First-principles data

hydroxylated anatase TiO2(001), with 4.7 terminal OH per nm², reaction O-H* + TiBr4 → O-TiBr3* + HBr (first ligand exchange), 1.28 nm² cell by r2SCAN+rVV10 (remark: not checked against measurements; other bonds change too) → adsorption energy before reaction (negative if bound) -0.95 eV
aluminum-doped tetragonal ZrO2 (P42/nmc) with a dopant cation fraction of 12.5%, compensating oxygen vacancies at a site fraction of 3.12% and the dopants filling neighboring cation planes one by one along the polar phase's c direction, relaxed lattice, Zr28Al4O62 simulation cell by r2SCAN+rVV10 (remark: the cell is held, and may deform if free) → effective polar phonon frequency 184 cm^-1